Computed values

- Fe2O2(SO4) (I4/mcm, no. 140): r²SCAN+U largest local moment 3.77 μ_B, magnetic polarization J 0.00 T, lowest energy among non-FM spin configurations, referenced to FM -228 meV per magnetic atom